Computed values

r2SCAN+rVV10 run on Fr₂PdBr₆ [Fm3̄m] finished: energy separation between the two highest valence bands = 0.00 eV